Calculated properties

r²SCAN predicts that the Na self-interstitial (Na<sub>i</sub>) in NaGaSi<sub>2</sub>O<sub>6</sub> [I4<sub>1</sub>/a, no. 88] has a binding energy of a single interstitial Na atom of -0.64 eV, a ΔV on adding one Na atom of 11.8 Å³, an insertion voltage V<sub>ins</sub> (one Na atom added) of -0.64 V, a M<sub>tot</sub>(host cell + one Na atom) − M<sub>tot</sub>(host cell) of 0.00 μ_B and an initial Na insertion voltage of -0.64 V.